Relaxed structures from a DFT study of these cases:
- bulk polar (Pca21) ZrO2; stress-free
- bulk rock-salt ZrN; stress-free
- a shorted capacitor of polar (Pca21) ZrO2 (001) between N-ended ZrN(111) electrodes; 8 cation planes thick, rock-salt ZrN strained to fit the film, single domain

They can include metastable forms, forms that only their symmetry keeps from distorting, and reference structures, such as a clean host or a free molecule. Many lattices were held, and may come from another functional. Learned potentials proposed many of the starting structures, and made any amorphous part.

A periodic stack of film and electrode (60 N, 96 O and 98 Zr atoms), relaxed in r2SCAN+rVV10 with its third lattice vector free:
254
Lattice="5.2694 0 0 0 15.1772 0 1.8051 -4.0226 37.5769" pbc="T T T"
O 3.41 6.196 0.457
O 4.014 1.27 0.719
O 1.019 11.552 0.75
O 1.288 3.78 0.767
O 1.583 14.208 1.037
O 0.876 6.342 1.099
O 3.959 3.827 1.153
O 1.505 8.876 1.175
O 3.673 11.436 1.204
O 4.208 13.894 1.154
O 4.186 8.903 1.274
Zr 2.538 5.156 2.255
Zr 2.82 -0.102 2.428
Zr 5.161 2.626 2.368
Zr 5.329 12.537 2.375
Zr 5.35 7.734 2.53
Zr 2.771 10.061 2.479
O 1.759 1.617 2.793
O 4.299 6.071 3.135
O 4.375 1.043 3.323
O 1.779 11.656 3.331
O 1.741 6.62 3.406
O 1.011 3.997 3.47
O 4.426 11.132 3.513
O 3.641 3.681 3.575
O 1.116 14.095 3.635
O 3.747 13.738 3.712
O 3.736 8.697 3.79
O 1.109 9.063 3.777
Zr 2.415 2.578 4.838
Zr 5.001 5.034 4.856
Zr 5.047 -0.148 4.97
Zr 2.407 12.695 5.002
Zr 2.373 7.691 5.071
Zr 5.028 10.027 5.124
O 0.654 1.582 5.578
O 3.251 0.927 5.701
O 3.274 6 5.712
O 0.593 6.656 5.777
O 3.297 11.095 5.941
O 0.691 11.666 5.904
O 3.997 3.607 6.103
O 1.374 3.948 6.076
O 3.999 13.722 6.278
O 1.355 14.069 6.255
O 3.959 8.673 6.355
O 1.335 9.029 6.35
Zr 5.331 2.578 7.383
Zr 2.684 4.963 7.429
Zr 2.726 -0.097 7.515
Zr 5.341 7.645 7.592
Zr 2.693 10.03 7.637
Zr 5.331 12.706 7.587
O 1.834 1.595 8.149
O 4.502 0.889 8.199
O 4.456 5.944 8.199
O 1.853 6.659 8.247
O 4.42 11.088 8.477
O 1.767 11.652 8.484
O 3.742 3.575 8.662
O 1.097 3.95 8.655
O 3.741 13.712 8.843
O 1.124 14.068 8.833
O 3.755 8.671 8.889
O 1.108 9.022 8.883
Zr 2.376 2.587 9.943
Zr 5.007 4.947 9.962
Zr 5.011 -0.114 10.074
Zr 2.367 7.654 10.111
Zr 5.027 10.011 10.179
Zr 2.397 12.723 10.154
O 3.199 0.85 10.689
O 0.598 1.605 10.667
O 3.219 5.919 10.668
O 0.547 6.694 10.699
O 3.319 11.117 11.077
O 0.703 11.604 11.119
O 3.945 3.557 11.2
O 1.314 3.968 11.196
O 1.317 -1.133 11.407
O 3.943 8.688 11.428
O 1.333 9.022 11.419
O 3.984 13.698 11.412
Zr 5.349 2.61 12.478
Zr 2.706 4.94 12.484
Zr 2.715 -0.056 12.566
Zr 5.341 7.6 12.587
Zr 2.635 10.065 12.741
Zr 5.281 12.661 12.753
O 4.538 0.846 13.128
O 1.868 1.658 13.136
O 4.509 5.855 13.101
O 1.909 6.711 13.108
O 3.773 3.509 13.724
O 1.144 4.022 13.722
O 4.349 11.053 13.72
O 1.716 11.676 13.804
O 3.697 8.609 13.934
O 3.757 -1.422 13.993
O 1.081 -1.05 13.952
O 1.107 8.99 13.964
Zr 2.282 2.698 15.021
Zr 4.907 4.841 14.997
Zr 4.953 0.137 15.1
Zr 2.307 7.463 15.104
Zr 4.897 9.669 15.259
Zr 2.278 13.072 15.257
O 3.096 5.672 15.444
O 3.105 0.876 15.542
O 5.716 1.914 15.453
O 5.704 6.688 15.453
O 3.823 3.385 16.298
O 1.185 4.177 16.3
O 1.244 -0.527 16.438
O 3.822 8.158 16.413
O 1.18 8.95 16.672
O 4.249 10.877 16.746
O 3.859 -1.425 16.762
O 1.524 12.051 16.852
Zr 5.341 6.981 17.537
Zr 5.322 2.875 17.639
Zr 2.734 0.566 17.663
O 2.041 2.434 17.675
Zr 2.684 4.663 17.655
O 4.668 5.089 17.722
O 4.726 0.866 17.768
O 2.045 6.622 17.754
Zr 5.479 -1.106 18.166
Zr 2.857 8.511 18.329
Zr 5.672 10.371 18.271
Zr 3.039 12.175 18.265
O 2.169 -1.124 18.767
N 4.844 8.54 18.788
N 2.408 10.363 18.828
O 5.05 12.255 18.859
N 4.862 2.882 19.736
N 2.229 4.542 19.745
N 2.219 1.101 19.917
N 4.843 6.29 20.04
N 4.887 -0.69 20.158
N 2.263 8.106 20.305
N 2.906 12.34 20.436
N 5.54 10.347 20.462
Zr 3.021 2.82 20.848
Zr 2.877 -0.722 20.926
Zr 5.639 1.141 20.946
Zr 5.654 4.588 20.862
Zr 5.48 8.16 20.891
Zr 3.004 6.26 20.987
Zr 2.318 10.363 21.031
Zr 4.982 12.291 21.081
N 3.923 1.359 22.348
N 1.288 2.9 22.277
N 3.922 4.467 22.3
N 1.305 5.991 22.431
N 1.311 -0.14 22.498
N 3.954 7.522 22.558
N 3.86 -1.656 22.691
N 1.22 9.073 22.704
N 3.777 10.616 22.712
N 1.135 11.993 22.714
Zr 4.845 2.929 23.75
Zr 2.205 4.42 23.747
Zr 4.768 -0.069 23.828
Zr 2.186 1.439 23.788
Zr 4.808 5.942 23.798
Zr 2.119 7.482 23.827
Zr 2.069 -1.617 23.873
Zr 4.7 9.031 23.861
Zr 2.045 10.543 24.02
Zr 4.678 12.041 24.045
N 3.003 -0.111 25.207
N 5.676 1.399 25.177
N 3.068 2.924 25.164
N 5.71 4.446 25.157
N 3.05 5.966 25.163
N 5.649 7.492 25.199
N 5.604 -1.585 25.283
N 2.983 8.997 25.279
N 5.568 10.523 25.328
N 2.918 12.085 25.332
Zr 6.538 2.909 26.529
Zr 3.915 4.429 26.523
Zr 1.308 5.96 26.55
Zr 3.906 1.407 26.579
Zr 3.908 7.485 26.6
Zr 6.491 9.019 26.647
Zr 3.857 -1.601 26.71
Zr 6.524 -0.096 26.652
Zr 3.839 10.551 26.693
Zr 6.475 12.067 26.727
N 2.186 4.455 27.939
N 4.779 5.956 27.939
N 2.143 1.418 28.023
N 4.805 2.913 27.967
N 2.147 7.458 27.986
N 4.739 8.996 28.029
N 2.092 -1.596 28.124
N 4.777 -0.084 28.081
N 2.075 10.523 28.083
N 4.713 12.072 28.125
Zr 3.032 2.951 29.348
Zr 5.708 4.458 29.321
Zr 5.686 7.469 29.422
Zr 2.976 8.996 29.39
Zr 5.571 10.528 29.438
Zr 2.95 -3.136 29.464
Zr 3.041 -0.102 29.475
Zr 5.646 1.402 29.492
Zr 5.62 -1.6 29.551
Zr 3.049 5.965 29.56
N 6.527 5.941 30.428
N 3.989 4.412 30.478
N 3.923 7.532 30.537
N 3.867 1.51 30.622
N 6.529 2.936 30.619
N 6.461 9.021 30.608
N 3.837 -1.673 30.719
N 6.601 -0.051 30.722
N 6.454 -3.155 30.797
N 3.841 10.462 30.78
Zr 2.101 10.348 32.211
Zr 2.283 1.692 32.269
Zr 4.907 3.562 32.302
Zr 4.577 8.575 32.307
Zr 2.207 -1.441 32.423
Zr 4.784 -3.174 32.478
N 2.929 -3.181 33.193
N 3.104 3.306 33.2
N 5.616 -1.486 33.301
N 2.805 8.77 33.302
N 5.6 10.196 33.289
N 3.034 0.134 33.437
N 5.87 2.01 33.5
N 5.7 4.844 33.586
O 5.389 7.448 33.666
Zr 4.95 0.222 34.1
Zr 1.766 3.723 34.668
Zr 6.566 8.814 34.786
Zr 4.67 5.927 34.958
N 2.909 5.173 35.941
O 5.406 -0.112 36.125
O 2.585 2.319 36.131
N 5.668 7.325 36.201
O 2.857 9.316 36.214
O 5.638 10.122 36.184
O 5.515 4.465 36.263
O 3.092 -2.668 36.877
Zr 3.882 3.627 37.25
Zr 1.941 10.881 37.272
Zr 4.524 -1.441 37.429
Zr 4.55 8.755 37.425
Zr 6.84 1.107 37.456
Zr 6.863 6.113 37.452
